WC run on alpha′-Ag3In (space group Pm-3m, No. 221), shear strain of +1.8% between the [110] and [001] directions finished: electronic density of states near the Fermi level (within about 0.2 eV) = 0.296 states/eV per atom, mean magnitude of the group velocity on the Fermi surface = 12.18 10⁵ m/s, strain energy Es = -0.008 meV/atom, shear stress = 0.382 GPa